{"compound": "Bi12ZrO20", "space_group": "I23", "method": "r2SCAN", "average volume per atom [Å³ per atom]": 16}
{"compound": "tetragonal Pt₅Rh", "space_group": "P4/mmm", "system": "without spin polarization", "method": "r2SCAN", "E_f [eV atom⁻¹]": 0.0}
{"compound": "omeiite (OsAs₂)", "space_group": "Pnnm", "method": "derived from DFT (r²SCAN)", "starting DFT (r2SCAN) gap for G0W0 [eV]": 0.82}
{"compound": "rhombohedral CsCaN₃O₆", "space_group": "R3", "method": "r2SCAN", "bulk modulus [GPa]": 29}
{"compound": "Nb3B2", "space_group": "P4/mbm", "system": "(211) surface", "method": "r2SCAN", "surface energy γ [J/m^2]": 3.1}
{"compound": "cubic In₇Pd₃", "space_group": "Im-3m", "method": "r2SCAN", "crystal density [g/cm³]": 8.69, "signed distance to the hull of all other phases (positive above) [meV/atom]": -24, "cohesive energy [eV atom⁻¹]": 3.37, "DOS(EF) [per eV per atom]": 0.17}
{"compound": "orthorhombic WKSbO₆", "space_group": "Ima2", "system": "(001) slab", "method": "r2SCAN", "remark": "may be polar", "surface energy γ [J/m^2]": 1.1}
{"compound": "triclinic V₄Zn₂O₉", "space_group": "P-1", "system": "double counting: fixed, bands: r2scan, kelvin: 600", "method": "r²SCAN+DMFT at 600 K with a fixed double counting", "relative DMFT spectral weight of the magnetic ions at the poorer gap edge (taken as 0 for no gap or a gap set by a wide band) [%]": 0.00}
{"compound": "LiCu2", "space_group": "Immm", "method": "r2SCAN", "magnetization M [μB per atom]": 0.0}
{"compound": "tetragonal Hg₂AgYF₈", "space_group": "I4/mmm", "method": "r2SCAN", "E_f [eV atom⁻¹]": -2.5}
{"compound": "beta-Nb2N", "space_group": "P-31m", "system": "(20-21) surface", "method": "r2SCAN", "surface energy γ [J/m^2]": 2.8}
{"compound": "MgGa2SnN4", "space_group": "I-42m", "method": "HSE06", "theoretical bandgap energy [eV]": 2.4}
{"compound": "Mn2Sc2O7", "space_group": "Fd-3m", "method": "r²SCAN+U", "maximum on-site magnetic moment [μ_B]": 2.64, "magnetisation μ0M [T]": 0.63, "energy gain of the FM state over the most stable alternative spin configuration [meV per magnetic atom]": 5}
{"compound": "CoSn-type iron monostannide", "system": "(10-10) slab", "method": "r2SCAN", "surface energy γ [J/m^2]": 1.0}
{"compound": "rhombohedral Os₄TaTi₅", "space_group": "R-3m", "method": "r2SCAN", "E_f [eV atom⁻¹]": -0.6}
{"compound": "hexagonal Bi₃CuTi₅", "space_group": "P6₃/mcm", "method": "r2SCAN", "average volume per atom [Å³ per atom]": 19}
{"compound": "tetragonal tungsten hemiboride", "space_group": "I4/m", "method": "anisotropic Eliashberg theory in r²SCAN", "anisotropic Migdal–Eliashberg critical temperature Tc calculated with r²SCAN [K]": 5.9, "measured": "W2B (I4/mcm): superconducting temperature 3.1 K"}
{"compound": "tetragonal ordered CaSe₀.₂S₀.₈", "space_group": "I4/mmm", "method": "r2SCAN", "theoretical bandgap energy [eV]": 2.7}
{"compound": "orthorhombic Fe3B", "space_group": "Pnma", "method": "r2SCAN", "crystal density [g/cm³]": 7.45, "signed distance to the hull of all other phases (positive above) [meV/atom]": 21, "cohesive energy [eV atom⁻¹]": 5.21, "DOS(EF) [per eV per atom]": 0.43, "measured": "Fe3B (tetragonal, I-4): density 7.3 g/cm³ (theoretical density)"}
{"compound": "rhombohedral CrTiC₂", "space_group": "R-3m", "method": "PBEsol", "bulk modulus [GPa]": 311}
{"compound": "rhombohedral ordered Mg₀.₅Hg₀.₅O", "space_group": "R-3m", "method": "r2SCAN", "average volume per atom [Å³ per atom]": 13}
{"compound": "TiMnFe4", "space_group": "P-3m1", "method": "r2SCAN", "bulk modulus [GPa]": 122}
{"compound": "NaAgAl2Se4", "space_group": "I-4", "method": "r2SCAN", "E_f [eV atom⁻¹]": -1.0}
{"compound": "orthorhombic CdAsP", "space_group": "I2₁2₁2₁", "method": "HSE06", "theoretical Eg^dir [eV]": 1.76, "theoretical Eg (with SOC) [eV]": 1.15}